First-principles data

Compound; Space group; Case; Theory; Remark; E_form [eV]
HfTiSe3Te; Pm; neutral Se vacancy (site 2 of 3), 24-atom cell, from the pure elements; r2SCAN; doubtful: it includes the strain energy of another functional's geometry; 2.8
CuNi₁₄Cr; P4/mmm; neutral Ni vacancy (VNi) (site 2 of 5), 32-atom cell, chemical potentials of the pure elements; r2SCAN; doubtful; 1.4
ZnCd₃Mg₂Te₆; Cm; neutral Mg vacancy (VMg) (site 2 of 2), 36-atom cell, chemical potentials of the pure elements; optB86b-vdW; doubtful: it includes the strain energy of another functional's geometry; 3.5
Ga₂Pt₄Sr; P4₂/mnm; neutral B in an interstitial position (Bᵢ), 28-atom cell, chemical potentials of the pure elements; HSE06; doubtful: it includes the strain energy of another functional's geometry; 0.7
Ga₆ScLa; P4/mmm; neutral Sc vacancy (VSc), 32-atom cell, chemical potentials of the pure elements; HSE06; doubtful: it includes the strain energy of another functional's geometry; 2.6
PtLaSbO₆; P312; neutral Pt vacancy (VPt), 54-atom cell, chemical potentials of the pure elements; vdW-DF; doubtful: it includes the strain energy of another functional's geometry; 5.8
AlTi₂; P6₃/mmc; neutral Ti vacancy (VTi) (14-fold site), 36-atom simulation cell, Al-rich chemical potentials; PBEsol; -; 1.8
Cu₄ScP₂; P4₂/mnm; neutral Cu-on-Sc antisite defect (CuSc), 28-atom cell, chemical potentials of the pure elements; HSE06; doubtful: it includes the strain energy of another functional's geometry; 3.6
W₂NbTiN₄; Amm2; neutral W vacancy (VW) (site 2 of 2), 24-atom cell, chemical potentials of the pure elements; WC; doubtful: it includes the strain energy of another functional's geometry; 0.9
Ca3Pd4Al4; I-42m; neutral Al-on-Pd antisite, 33-atom cell, from the pure elements; HSE06; doubtful: it includes the strain energy of another functional's geometry; 1.6
Al₂CoF₉; P3̄m1; neutral F vacancy (VF) (next to 1 Al and 1 Co), 36-atom cell, chemical potentials of the pure elements; PBEsol; -; 2.4
Mn₂LaSr₂O₇; I4mm; neutral La vacancy (VLa), 48-atom cell, chemical potentials of the pure elements; optPBE-vdW; doubtful: it includes the strain energy of another functional's geometry; 7.4
Al₂Mo₂Ti; P4/mbm; neutral Al vacancy (VAl), 30-atom cell, chemical potentials of the pure elements; PET-OMat-S (machine-learned potential); -; 2.9
HfTiSi4; Pmma; neutral Si-on-Ti antisite, 48-atom cell, from the pure elements; r²SCAN+D3(BJ)-ATM; -; 4.9
Ti10PtSb5; I422; neutral Ti vacancy (15-fold site), 32-atom cell, from the pure elements; r2SCAN; -; 1.9
V₂Gd₅O₁₂; C2; neutral O vacancy (Vac(O)) (site 6 of 6), 38-atom cell, chemical potentials of the pure elements; HSE06; doubtful: it includes the strain energy of another functional's geometry; 2.9